Computed values

F-covered 4H-SiC(11-20) (bare starting surface, 29.8 F nm⁻²), removal of one surface atom as SiF4(g), 1.07 nm² surface cell
functional: HSE06//r2SCAN+rVV10
remark: not checked against measurements; a rebuilt layer, which a real surface needn't reach; an upper bound
removal energy (at the easiest site found, with any ligands taken from the surface): -1.56 eV

H-saturated Ge(110) (one H bonded to each top Ge atom) after 1.5 HCl per nm² have been adsorbed, removal of one surface atom as GeH3(g), 1.36 nm² surface cell
functional: RPBE//r2SCAN+rVV10
remark: not checked against measurements; a rebuilt layer, which a real surface needn't reach; an upper bound
removal energy (at the easiest site found, with any ligands taken from the surface): 2.18 eV

Cl-covered CoSi2(111), Si-Co-Si trilayer terminated (0.9 Cl per nm², starting from the bare surface), removal of one surface atom as Co(g), 1.10 nm² surface cell
functional: RPBE//r2SCAN+rVV10
remark: not checked against measurements; an upper bound
removal energy (at the easiest site found, with any ligands taken from the surface): 5.44 eV

initially bare amorphous HfO2, after adsorbing 15.1 HCl per nm², removal of one surface atom as H2O(g), 1.20 nm² cell
functional: HSE06//r2SCAN+rVV10
remark: not checked against measurements; a rebuilt layer, which a real surface needn't reach; an upper bound; one patch of a glass that a learned potential made
removal energy (at the easiest site found, with any ligands taken from the surface): 1.24 eV

clean W(110) surface after uptake of 14.2 S atoms/nm², removal of one surface atom as WS3(g), 0.85 nm² surface cell
functional: RPBE//r2SCAN+rVV10
remark: not checked against measurements; a rebuilt layer, which a real surface needn't reach; an upper bound
removal energy (at the easiest site found, with any ligands taken from the surface): 1.09 eV

clean Rh(111) surface after uptake of 4.0 O atoms/nm², removal of one surface atom as Rh(g), 0.75 nm² surface cell
functional: r2SCAN+rVV10
remark: not checked against measurements; an upper bound; r2SCAN+rVV10's magnetism here may be an artefact
removal energy (at the easiest site found, with any ligands taken from the surface): 7.46 eV

initially clean cubic TaN(100) after adsorption of 7.8 H atoms per nm², removal of one surface atom as NH3(g), 0.77 nm² surface cell
functional: RPBE//r2SCAN+rVV10
remark: not checked against measurements; a rebuilt layer, which a real surface needn't reach; an upper bound; r2SCAN+rVV10's magnetism here may be an artefact; the starting surface has a lower form
removal energy (at the easiest site found, with any ligands taken from the surface): 2.10 eV

Cl/Si(111), coverage 11.7 Cl nm⁻², adsorbed on the clean 2×2 adatom/rest-atom reconstruction, removal of one surface atom as SiCl3(g), 1.53 nm² surface cell
functional: HSE06//r2SCAN+rVV10
remark: not checked against measurements; a rebuilt layer, which a real surface needn't reach; an upper bound
removal energy (at the easiest site found, with any ligands taken from the surface): 1.39 eV

clean Au(100) surface after uptake of 11.9 F atoms/nm², removal of one surface atom as AuF3(g), 1.34 nm² surface cell
functional: rev-vdW-DF2//r2SCAN+rVV10
remark: not checked against measurements; a rebuilt layer, which a real surface needn't reach; an upper bound
removal energy (at the easiest site found, with any ligands taken from the surface): 2.70 eV

initially bare Nb(110), after adsorbing 1.1 N per nm², removal of one surface atom as Nb(g), 0.92 nm² cell
functional: r2SCAN+rVV10
remark: not checked against measurements; an upper bound
removal energy (at the easiest site found, with any ligands taken from the surface): 8.49 eV

rearranged form of amorphous Ta2O5 with OH, after adsorbing 1.6 HCl per nm², removal of one surface atom as H2O(g), 1.27 nm² cell
functional: HSE06//r2SCAN+rVV10
remark: not checked against measurements; an upper bound; one patch of a glass that a learned potential made; the starting surface has a lower form
removal energy (at the easiest site found, with any ligands taken from the surface): 0.61 eV

initially clean α-Al2O3(0001) surface with 10.2 O atoms per nm² each replaced by 2 F, removal of one surface atom as AlF3(g), 1.37 nm² surface cell
functional: RPBE//r2SCAN+rVV10
remark: not checked against measurements; a rebuilt layer, which a real surface needn't reach; an upper bound
removal energy (at the easiest site found, with any ligands taken from the surface): 2.30 eV